First-principles data

[r2SCAN+rVV10] C10H14ClN5O4 (#11): ΔHf = -0.4 eV/atom
[r2SCAN] Pd4Zn (#166): ΔHf = -0.2 eV/atom